Compound; Symmetry; Case; Theory; Remark; Result
AsNb; I4₁md, tetragonal; slip on (001) with slip vector [1-10], interplanar spacing 1.97 Å at the slip plane; RPBE on r2SCAN geometries; not checked against measurements; unstable stacking energy, atoms relaxed laterally as well as along the fault normal 1346 mJ/m²
Cu (111), bare; -; "RuO4 adsorbed on a full inhibitor layer of pyrrole (bound by pyrrole → C4H4N* + ½ H2; 4.0 per nm²), less one molecule per cell,, 1.48 nm² surface unit cell"; transition-state theory on rev-vdW-DF2//r2SCAN+rVV10; "not checked against measurements; with estimated vibrations"; "k_B T² d ln k_des/dT for molecular desorption at 250 °C 2.55 eV; log10 of the first-order rate constant for molecular desorption in s⁻¹ at 150 °C -13.4; log10 of the first-order rate constant for molecular desorption in s⁻¹ at 250 °C -7.6; log10 of the first-order rate constant for molecular desorption in s⁻¹ at 350 °C -3.6"
gas-phase reaction AlH2(Me-amd) → AlH2(CH3) + CH3NCNCH3; -; Me-amd: N,N'-dimethylacetamidinate; optB88-vdW//PBE0-D3(BJ); not checked against measurements; ΔH_r(T = 298 K) 253.8 kJ mol⁻¹
tetragonal (P42/nmc) ZrO2 with La on 6.25% of the cation sites, Y on 6.25% of the cation sites and compensating vacancies on 3.12% of the O sites; -; stress-free, one quasi-random Zr28La2Y2O62 cell; HSE06 on r2SCAN+rVV10 geometries; "not checked against measurements; the polar phase is strongly distorted"; "offset of the highest occupied level from that of the polar Pca2_1 phase, aligned at the anions -0.11 eV; anion-aligned conduction band edge, with the polar Pca21 phase's conduction band edge as zero 0.23 eV"
the gas-phase silylation SiH(CH3)3 + SiH4 → CH3SiH(CH3)SiH3 + CH4; -; -; ωB97X-D3(BJ); -; "Si-Si distance (new bond in the first product) 2.33 Å; Si-Si Mayer bond order (new bond in the first product) 0.94; Si Hirshfeld charge (reaction site, first product) 0.26 e; length of the new hydrogen–carbon bond in the second reaction product 1.10 Å; Mayer bond order (MBO) of the newly formed H–C bond in the second product 1.00"
reaction Ir(C2H4)2(Cp)* → Ir(C2H4)(Cp)* + C2H4* on Ir(111); -; -; optB88-vdW//rev-vdW-DF2; this method puts whole depositions too far uphill; Δ_rE for separately adsorbed species -2.44 eV
gas-phase ion-pair formation e⁻ + AlH2(NMe2) → AlH(NMe2)⁺ + H⁻ + e⁻; -; -; ωB97M-V//ωB97X-D3(BJ); not checked against measurements; 0 K thermochemical limit for the reaction 9.50 eV
low-density a-InGaZnO₄ (ρ = 4.75 g/cm³); -; O atom (neighbours Zn at 1.97 Å (which has 5 O), Zn at 2.02 Å (4 O), In at 2.15 Å (5 O), In at 2.23 Å (6 O)), undefected host, quenched structure no. 2, broadening width 1 eV, energies corrected to reproduce the experimental peak in ZnO; r2SCAN with a full core hole; "not checked against measurements; a learned potential made the glass"; "O K-edge XAS peak cross-section (1st of 2 peaks) 0.90 Mb; oxygen K-edge photoabsorption cross section at peak 2 of 2 0.76 Mb"
amorphous WO₃ slab with a surface OH density of 4.1 per nm², modeling the native oxide on tungsten; -; reaction Mo(CO)6 → Mo(CO)5* + CO, 1.46 nm² periodic slab, gas held at 10 Pa; transition-state theory on rev-vdW-DF2//r2SCAN+rVV10; "this method missed its lab check on sticking probabilities; an approximate top, which may be no true saddle; one patch of a glass that a learned potential made"; "Arrhenius activation energy referenced to the adsorbed state at 250 °C 1.21 eV; log10 of the surface reaction rate constant relative to the adsorbed state, k in s⁻¹, T = 250 °C 1.5; log10 of the rate constant of the reverse reaction in s⁻¹ at 250 °C 8.7; lg of the reactive collision probability at the surface at 250 °C -11.9"
surface-hydroxylated m-HfO₂(-111) (2.3 OH_t and 2.3 OH_br per nm²); -; "O atom (bonded to C, and to Hf of the surface; O-C 1.28 Å, O-surface Hf 2.22 Å) of intact adsorbed Mo(CO)6, θ = 0.76 nm⁻²"; PBEsol ΔSCF on r2SCAN+rVV10 geometries; "not checked against measurements; a bond of the surface opens"; core-level O 1s binding-energy shift (relative to O bonded to C in gaseous hexacarbonylmolybdenum) -3.24 eV
Ru (0001), bare; -; "reaction [C5H6O2]H* + Hf(NEtMe)4 → [C5H6O2]Hf(NEtMe)3* + HNEtMe (Hf(NEtMe)4 = tetrakis(ethylmethylamido)hafnium) at a full inhibitor layer of acetylacetone (enol) (bound by Hacac → C5H7O2* + ½ H2; 2.5 per nm²), 1.57 nm² periodic slab, gas held at 10 Pa"; transition-state theory on optB88-vdW//r2SCAN+rVV10; "not checked against measurements; with estimated vibrations"; "E_a for desorption of the gaseous product (Arrhenius, 250 °C) 0.89 eV; log10 of the rate coefficient for desorption of the gaseous product in s⁻¹ at 250 °C 7.6"
amorphous SiO₂ with 4.1×10¹⁴ OH/cm²; -; "reaction O-H* + Mo(NtBu)2(NMe2)2 → O-Mo(NtBu)2(NMe2)* + HNMe2 (Mo(NtBu)2(NMe2)2 = bis(tert-butylimido)bis(dimethylamido)molybdenum) at a full inhibitor layer of (dimethylamino)trimethylsilane (bound by SiMe3(NMe2) + H* → SiC3H9* + C2H7N; 2.8 per nm²), 1.45 nm² surface unit cell"; r2SCAN+rVV10; "one patch of a glass that a learned potential made; the slab has a lower form"; "net Bader charge of the reacting O atom at the TS -1.57 e; net Bader charge of the reacting H atom at the TS 0.47 e; net Bader charge of the reacting Mo atom at the TS 2.26 e; net Bader charge of the reacting N atom at the TS -1.15 e"